First-principles data

crystal, system, method, remark, quadrupole coupling C_Q of ²H [MHz], field-gradient asymmetry η
non-crystalline InGaZnO4, "H atom (neighbours Zn at 1.62 Å (which has 3 O), Ga at 1.68 Å (4 O); nearest O at 2.46 and 2.48 Å) at interstitial H (charge -1; as H on metal; nearest metals Zn at 1.6 Å, Ga at 1.7 Å, Zn at 3.0 Å, Zn at 3.2 Å and Ga at 3.3 Å)", LAK on r2SCAN geometries, "such values missed their lab check, which had only other elements; a learned potential made the glass; usually not the lowest form at this charge", 0.082, 0.37